monoclinic In₂Ga₄PSbAs₄ (Pm)
functional: LDA
volume: 24.4 Å³ per atom

trigonal CdZn₂S₃ (P3m1)
functional: PBE
lattice constant a: 3.948 Å
lattice constant c: 19.57 Å

FeCoB2 (Pmc21), (010) surface, 11.7 Å film
functional: PBEsol
net moment: 0.35 μB per atom

(001)-oriented BC8 C surface, H-capped slab of thickness 4.5 Å
functional: LDA
ionization potential: 4.18 eV

trigonal Ti₂CN (P3̄m1)
functional: optB88-vdW
density of states within about 0.2 eV of the Fermi level: 0.426 states/eV per atom
mean Fermi velocity: 3.717 10⁵ m/s

orthorhombic ordered Ti₀.₅Hf₀.₅WSi₂ (Pmm2)
functional: revPBE
density of states within about 0.4 eV of the Fermi level: 0.474 states/eV per atom

(001)-oriented C11b NbSi₂ surface, 4.1 Å thin film
functional: PW91
surface energy: 1.75 J/m²

(001)-oriented orthorhombic BaH₂ surface, 7.8 Å thin film
functional: PBE
electron affinity: 1.03 eV

rock-salt TiN (Fm-3m), neutral Ti vacancy, 32-atom cell
functional: PBEsol
mean outward shift of the defect site's first shell of neighbours: 0.035 Å
largest shift of a host atom: 0.058 Å

monoclinic Au₄In₄Sn₃Sb (Pm)
functional: SCAN
remark: doubtful: it includes the strain energy of another functional's geometry
energy of mixing from AuInSn and AuInSb in the Amm2 structure: 5.598 meV/atom

monoclinic FeTi₂S₄ (C2/m)
functional: LDA
shortest distance between two atoms: 2.235 Å

InSbTe3 (R3m), sheet, 1 layer
functional: LDA
remark: doubtful: it includes the strain energy of another functional's geometry
energy of formation: -0.14 eV per atom